Calculated properties

At the rev-vdW-DF2 level, Br1 F3 Ge1 [I4mm] shows a calculated Eg of 1.34 eV.

According to PET-OMAD, Reuss's bound at 300 K (on a structure that the potential relaxed and DFT didn't), ZrIrSb [F-43m] has a MLIP-predicted bulk modulus (Reuss average) at 300 K of 145 GPa.

According to DFT-HSE06, Ba1 In1 La1 Te3 [C2/m] has a formation energy per atom of -1.50 eV atom⁻¹.

At the phonons alone in r2SCAN, at 300 K level, B1 Pt3 Sm1 [P4mm] shows an electron mean free path λ at 300 K (r2SCAN) of 33.4 nm.

At the r2SCAN with independent particles and HSE06's gap level, C1 Cd1 N2 [R-3m] (gap: HSE06, wavelength: 589, thickness: 500) shows an ion-clamped dielectric constant within the independent-particle approximation (IPA) of 4.09.

At the DFT-r2SCAN level, K2SnAs2S6 [P-3] shows a formation energy per atom of -0.73 eV atom⁻¹.

At the DFT-r2SCAN level, UTiNb2O10 [Fddd] shows a net magnetic moment μ of 0.00 μB per atom.

According to r2SCAN with independent particles and HSE06's gap, where absorption reaches 1 per μm, Br1 Cs1 F1 [I4/mmm] (gap: HSE06, wavelength: 589, thickness: 500) (remark: by direct transitions alone, 0.37 eV above the indirect gap) has a photon energy at α = 1 × 10⁴ cm⁻¹ of 4.22 eV.

At the DFT-r2SCAN level, Ba1 Be1 Ge1 O4 [Cm] shows an electronic dielectric constant of 3.00, a lowest zone-center optical phonon frequency of -24 cm⁻¹ and a maximum phonon frequency ω_max at Γ (with NAC) of 927 cm⁻¹.

At the at 0 K, r2SCAN level, K1 Li1 O4 S1 [P31c] shows a largest linear electro-optic coefficient at constant strain of 1.35 pm/V, a max. n³r^S/ε (ε parallel to the field) of 0.84 pm/V and a clamped Pockels figure of merit n³r maximised over direction of 4.4 pm/V.

Experiment gives Ge1 Pb1 S3 (monoclinic, P21/c) a density of 5.05 g/cm³. According to r2SCAN+rVV10, Ge1 Pb1 S3 [Cmc2_1] has a ρ of 4.89 g/cm^3 and a cohesion energy of 3.78 eV atom⁻¹.

At the r2SCAN+rVV10 level, ScO [Fm-3m] shows a mean atomic volume of 10.9 Å³/atom.